Calculated properties

NaH3N3C3O3Cl (R3m) (-2.25% biaxial strain in the (0001) plane, other dimensions held) was studied in GW (G₀W₀@HSE06) (remark: doubtful: the step to a band edge, which was taken from another method's bands, may not hold here), where its calculated bandgap energy equals 8.90 eV.
Within RS-DDH, AuPbSnI7 (P1) is found to have a calculated bandgap energy of 1.51 eV.
Within HISS, Zn2Mg3Ag (Amm2) is found to have a bulk elastic modulus of 54 GPa.
InAgAu4 (C2/m) (ε_[001] = +0.8%, uniaxial) was studied in r2SCAN meta-GGA, where its longest Ag–neighbour distance in the first coordination sphere equals 3.006 Å and its average transverse strain equals -0.357 %.